Simulation summary

1. PdNi3 (space group P4/mmm): DFT-PBE density of states within about 0.4 eV of the Fermi level 1.543 states/eV per atom, largest spin moment on one atom 0.755 μB
2. Al4HfZrC5 (space group R3m), neutral C self-interstitial, 33-atom cell, from the pure elements: SevenNet-0 (machine-learned potential) formation energy 2.0 eV
3. Cd2AsCl(11-20) (space group P3m1), 8.9 Å film: DFT-PBEsol mean distance to the nearest neighbour 2.554 Å, distance between the film's outermost nuclei 7.783 Å, shortest distance between two atoms 2.505 Å
4. full-Heusler MnRh2Ge(1 1 0), 6.4 Å film: PW91 (remark: doubtful: it includes the strain energy of another functional's geometry) surface energy 1.4 J/m2
5. Nb2RuWO8 (space group P-1): MACE-MPA-0 (machine-learned potential) (remark: doubtful: the cell and its end members may not have kept one structure) energy of mixing from NbWO4 and NbRuO4 in the P21/c structure -5.948 meV/atom
6. Mo2WAl (space group Imm2): r²SCAN+rVV10 (remark: doubtful: it includes the strain energy of another functional's geometry) energy of mixing from Mo3Al and W3Al in the Immm structure -4.888 meV/atom
7. IrCo2Al (space group Immm), (010) surface, 6.1 Å film: DFT-PBEsol net magnetic moment 0.8 μB/atom
8. GaAlP2 (space group P-4m2), Mg on the Ga site, 1 in 8: DFT-PBEsol lattice constant a 3.872 Å, lattice constant c 5.470 Å, mean distance from the doped site to its 4 nearest neighbours 2.484 Å, change in volume per atom 1.080 %
9. thallium(I) oxide (space group R-3m), nanosheet, 4 layers: r²SCAN+rVV10 ionization energy 4.9 eV
10. W4Se5S3 (space group Cm), Bi on the S site (site 1 of 3), 1 in 6: r²SCAN+D3(BJ)-ATM (remark: doubtful: the moment doesn't fit the electron count, so bands are partly filled on this k-mesh) net spin moment of the cell 0.884 μB, largest spin moment on one atom 0.110 μB
11. CuS2 (space group Pa-3), (001) surface, 5.8 Å film: r²SCAN+D4 density of states within about 0.2 eV of the Fermi level 0.822 states/eV per atom
12. GeSiO4 (space group P2_12_12): DFT-PBE lattice constant a 4.236 Å, lattice constant b 4.682 Å, lattice constant c 5.256 Å, density 5.247 g/cm³, mean distance to the nearest neighbour 1.822 Å, shortest distance between two atoms 1.794 Å
13. TiMoP2 (space group Imm2), S on the P site (next to 4 Mo and 2 Ti), 1 in 18: DFT-PBEsol substitution energy -0.1 eV
14. Sn2SSe(1 0 0) (space group Pmn2_1), 8.2 Å film: DFT (r2SCAN) (remark: doubtful: it includes the strain energy of another functional's geometry) surface energy 0.3 J/m2
15. boron nitride (space group Fmm2): DFT (LDA) mean electron effective mass 0.47 m_e
16. AgCuGa2O4(11-20) (space group P-6m2), 4.5 Å film: SCAN electron affinity 4.2 eV